In2P3 [C2/m] was studied in DFT (PBEsol), where its density equals 4.740 g/cm³, its mean distance to the nearest neighbour equals 2.400 Å, its lattice constant a equals 5.837 Å, its lattice constant b equals 17.26 Å, its lattice constant c equals 4.661 Å and its β of the conventional cell equals 105.8 °.
hexagonal aluminum nitride [P63/mmc] was studied in DFT (PBEsol), where its density equals 4.026 g/cm³, its mean distance to the nearest neighbour equals 2.038 Å, its lattice constant a equals 2.836 Å, its lattice constant c equals 4.856 Å and its shortest distance from Al to another atom equals 2.038 Å. In experiments on AlN (wurtzite, P63mc), the density is 3.26 g/cm³ (300 K).
Within DFT (PBEsol), Mo5Ge3 [P63/mcm] is found to have a density of 9.663 g/cm³, a mean distance to the nearest neighbour of 2.537 Å, a lattice constant a of 7.372 Å, a lattice constant c of 5.094 Å and a mean distance from the Mo site to its first shell of neighbours of 2.858 Å.
hexagonal Ru-Ag compound RuAg [P-6m2] was studied in DFT (PBE), where its density equals 10.97 g/cm³, its mean distance to the nearest neighbour equals 2.747 Å, its lattice constant a equals 2.747 Å, its lattice constant c equals 4.841 Å and its mean distance from the Ru site to its 12 nearest neighbours equals 2.820 Å.
Within DFT (PBEsol), triclinic silver lead fluoride (AgPbF6) [P-1] is found to have a density of 5.418 g/cm³, a mean distance to the nearest neighbour of 2.068 Å, a lattice constant a of 5.431 Å, a lattice constant b of 5.461 Å, a lattice constant c of 5.822 Å and a mean distance from the Pb site to its 6 nearest neighbours of 2.106 Å.
Within DFT (PBEsol), tetragonal PbZrS2F2 [P4mm] is found to have a density of 6.612 g/cm³, a mean distance to the nearest neighbour of 2.455 Å, a lattice constant a of 3.677 Å, a lattice constant c of 7.441 Å and a mean distance from the Pb site to its 9 nearest neighbours of 2.936 Å.
cubic double perovskite Sr2MnWO6 [Fm-3m] was studied in DFT (r2SCAN), where its density equals 6.494 g/cm³, its mean distance to the nearest neighbour equals 2.124 Å, its lattice constant a equals 8.050 Å and its mean distance from the Mn site to its 6 nearest neighbours equals 2.104 Å. In experiments on it, the density is 6.59 g/cm³ (cubic, (NH4)3FeF6 type, calculated from lattice constant) and a = 8.01 Å (cubic, (NH4)3FeF6 type).
Within DFT (PBE), trigonal Co-Pd compound CoPd [P-3m1] is found to have a density of 10.31 g/cm³, a mean distance to the nearest neighbour of 2.558 Å, a lattice constant a of 2.675 Å, a lattice constant c of 12.89 Å and a mean distance from the Co site to its 12 nearest neighbours of 2.600 Å.
tetragonal GeSb2S4 [I-4m2] was studied in DFT (PBEsol), where its density equals 4.688 g/cm³, its mean distance to the nearest neighbour equals 2.683 Å, its lattice constant a equals 5.421 Å, its lattice constant c equals 10.71 Å and its mean distance from the S site to its first shell of neighbours equals 2.704 Å.
Within DFT (PBEsol), tetragonal Hf-Au compound Hf2Au [I4/mmm] is found to have a density of 15.54 g/cm³, a mean distance to the nearest neighbour of 2.935 Å, a lattice constant a of 3.206 Å, a lattice constant c of 11.52 Å and a mean distance from the Au site to its 12 nearest neighbours of 3.026 Å. When it is measured, a = 3.231, c = 11.606 Å (C11b).
Within DFT (PBEsol), NaAuSe [P4/nmm] is found to have a density of 7.902 g/cm³, a mean distance to the nearest neighbour of 2.857 Å, a lattice constant a of 4.155 Å, a lattice constant c of 7.277 Å and a mean distance from the Au site to its 4 nearest neighbours of 2.791 Å.
trigonal lithium silver hydride (LiAg2H6) [P321] was studied in DFT (PBEsol), where its density equals 4.762 g/cm³, its mean distance to the nearest neighbour equals 1.823 Å, its lattice constant a equals 4.628 Å, its lattice constant c equals 4.300 Å and its mean distance from the H site to its first shell of neighbours equals 1.806 Å.